Computed values

DFT-HSE06 predicts that MoPtAl2 (P4/mmm, no. 123) (remark: doubtful: differences from other cells or methods may come from unequal k-meshes, smearings or other settings) has a lowest Γ-point phonon frequency excluding acoustic modes (imaginary reported as negative) of 100.5 cm⁻¹.
rVV10 predicts that SnGe3S4 (Pm, no. 6) (+1.2% equibiaxial strain in (001)) has a lowest Γ-point phonon frequency excluding acoustic modes (imaginary reported as negative) of 41.35 cm⁻¹.
BLYP gives Sc2AuIn (P4/mmm, no. 123) a lowest Γ-point phonon frequency excluding acoustic modes (imaginary reported as negative) of 56.96 cm⁻¹.
DFT-PBEsol predicts that W2TiSi2C5 (R3m, no. 160) (+1% uniaxial strain parallel to [0001]) has a lowest Γ-point phonon frequency excluding acoustic modes (imaginary reported as negative) of 45.56 cm⁻¹.
DFT-HSE06 gives In2GaAlTe4 (C2, no. 5) a lowest Γ-point phonon frequency excluding acoustic modes (imaginary reported as negative) of 23.93 cm⁻¹.
PBE0 predicts that MgCd4S5 (R3m) has a lowest Γ-point phonon frequency excluding acoustic modes (imaginary reported as negative) of 31.51 cm⁻¹.
BEEF-vdW gives SnGeSe4 (C2/m, no. 12) (-0.75% equibiaxial strain in (100)) a lowest Γ-point phonon frequency excluding acoustic modes (imaginary reported as negative) of 67.61 cm⁻¹.
DFT-PBEsol gives RbKZnSn (P2_1/m, no. 11) (+1.2% equibiaxial strain in (001)) a lowest Γ-point phonon frequency excluding acoustic modes (imaginary reported as negative) of 43.12 cm⁻¹.
DFT-PBEsol predicts that Hg2GeSiAs4 (I-4, no. 82) has a lowest Γ-point phonon frequency excluding acoustic modes (imaginary reported as negative) of 24.20 cm⁻¹.
DFT-PBEsol predicts that YScCS (P-3m1, no. 164) has a lowest Γ-point phonon frequency excluding acoustic modes (imaginary reported as negative) of 83.65 cm⁻¹.
DFT-HSE06 gives Cu2CdSiSe4 (Pmn2_1, no. 31) a lowest Γ-point phonon frequency excluding acoustic modes (imaginary reported as negative) of 43.39 cm⁻¹.
DFT-r2SCAN gives In2Al5As4Sb3 (R3m, no. 160) (same cell size and shape as Ga2Al5As4Sb3) a lowest Γ-point phonon frequency excluding acoustic modes (imaginary reported as negative) of 24.47 cm⁻¹.
DFT-PBEsol predicts that KAlSi (P-6m2, no. 187) has a lowest Γ-point phonon frequency excluding acoustic modes (imaginary reported as negative) of 101.2 cm⁻¹.
DFT-HSE06 predicts that Li2CdGeSe2Te2 (Fmm2, no. 42) has a lowest Γ-point phonon frequency excluding acoustic modes (imaginary reported as negative) of 45.23 cm⁻¹.
DFT-PBEsol gives Cu2Ga2STe3 (C2, no. 5) (+3.6% shear, axes [100] and [010]) a lowest Γ-point phonon frequency excluding acoustic modes (imaginary reported as negative) of 59.51 cm⁻¹.
DFT-HSE06 gives ZrVGa (I4/mmm, no. 139) (same cell size and shape as ZrVSn) a lowest Γ-point phonon frequency excluding acoustic modes (imaginary reported as negative) of 88.50 cm⁻¹.